Simulation summary

At the r2SCAN level, Co2Rh3NiAl6 (#71) (remark: doubtful: it includes the strain energy of another functional's geometry) shows a formation energy referenced to the Immm phases of Rh5NiAl6 and Co5NiAl6 of 27.12 meV/atom.